First-principles data

## W2MoN3 (No. 189)
DFT (PBE) results
volume: 10.3 Å³ per atom